First-principles data

Mg2HfPd9 in P4/mmm by r2SCAN+SOC → density of states N(E) averaged over approximately E_F ± 0.4 eV 0.746 states/eV per atom
Zr6FeZn in C2/m, neutral Zn-on-Zr antisite (13-fold site), 32-atom cell by r2SCAN+rVV10 → density of states N(E) averaged over approximately E_F ± 0.4 eV 1.007 states/eV per atom, spin polarization ratio near the Fermi energy -6.58 %, net spin magnetic moment per cell 4.416 μ_B, maximum spin magnetic moment on a single atom 2.321 μ_B
In2Si2P3Br3, sheet by DFT (PBEsol) → theoretical widest band gap in the vicinity of the Fermi level 1.595 eV, theoretical E_gap (HOMO-LUMO) 1.595 eV
monoclinic Ta4Mo3 (100) surface in C2/m, monoclinic, 10.1 Å film by SevenNet-l3i5 (machine-learned potential) → surface energy 2.37 J/m²
rhombohedral TiTa3RuCo7 in R3m, rhombohedral, Fe dopant on a Ru site, 1 in 4 by DFT (r2SCAN) → density of states N(E) averaged over approximately E_F ± 0.4 eV 1.050 states/eV per atom, spin polarization ratio near the Fermi energy -6.02 %, maximum spin magnetic moment on a single atom 2.382 μ_B
orthorhombic Mn2PAs in Pmn2_1, orthorhombic by hybrid DFT (HSE06) → theoretical bandgap 0.00 eV
hexagonal SrMg3Ag2 in P6/mmm, hexagonal by DFT (PBEsol) → density of states N(E) averaged over approximately E_F ± 0.4 eV 0.514 states/eV per atom
hexagonal Ag3Zn3In in P6_3/m, hexagonal by MACE-MPA-0 (machine-learned potential) → enthalpy of formation -0.03 eV per atom